First-principles data

compound & symmetry & case & functional & remark & enthalpy of formation [eV/atom] & experiment \\
\hline
InIr$_{2}$U$_{2}$ & P4/mbm, No. 127 & - & PBEsol & - & -0.34 & - \\
C2H7ClN4O4Te & P-1 & - & rVV10 & - & -0.18 & - \\
CuNCO & Cm, No. 8 & - & HSE06 & doubtful: it includes the strain energy of another functional's geometry & -0.28 & - \\
Cd$_{2}$Hg$_{2}$S$_{2}$TeSe & Cm, No. 8 & atomic ordering with Cm symmetry & PBEsol & - & -0.33 & - \\
HfRuRhIn & P-43m & - & GAM & - & -0.68 & - \\
GaCuTe$_{2}$ & Pm, No. 6 & - & rev-vdW-DF2 & - & -0.13 & GaCuTe2 (I-42d): formation enthalpy = -168.2 kJ/mol \\
PdAg$_{3}$Co$_{12}$ & P$\bar{6}$m2, No. 187 & - & r2SCAN & doubtful: it includes the strain energy of another functional's geometry & 0.23 & - \\
PbSiSb$_{2}$ & P3m1, No. 156 & - & PBEsol & - & 0.33 & - \\
Pb$_{2}$Ir$_{3}$Sc$_{2}$ & R3m, No. 160 & - & optB88-vdW & doubtful: it includes the strain energy of another functional's geometry & -0.34 & - \\
CdAlZr$_{4}$C$_{2}$ & P$\bar{6}$m2, No. 187 & - & r2SCAN-L & doubtful: it includes the strain energy of another functional's geometry & -0.68 & - \\
Zr2VCr2N5 & R3m & - & PBEsol & - & -1.20 & - \\
Mn$_{5}$Ta$_{4}$Ti & P4/mmm, No. 123 & - & HSE06 & - & 0.37 & - \\